| Crystal | Symmetry | System | Functional | Result |
|---|---|---|---|---|
| C1 Mo1 N1 Ti1 | P3m1 | fixed ZrMoCN cell | vdW-DF2 | average DOS within approximately ±0.2 eV of the Fermi level 0.573 states/eV per atom; Fermi-surface average of v_F 2.556 10⁵ m/s |
| K1 O7 S2 V1 | P1 | - | PBE+U | lattice parameter a 5.233 Å; b lattice parameter 5.234 Å; unit cell dimension c 14.24 Å |
| TlNiSb2 | P-4m2 | - | DFT (PBEsol) | mass density 7.386 g cm⁻³; nearest-neighbor distance averaged over all atoms 2.555 Å; lattice parameter a 4.526 Å; unit cell dimension c 5.559 Å; average of the 4 shortest interatomic distances from the Ni site 2.412 Å |
| Ca1 F6 Sr2 | Immm | under 10 GPa | DFT (r2SCAN) | effective mass of electrons 0.54 m0 |